Simulation summary

Within HSE06 hybrid DFT, AlYO3 (R-3c) is found to have a calculated electronic band gap of 6.75 eV.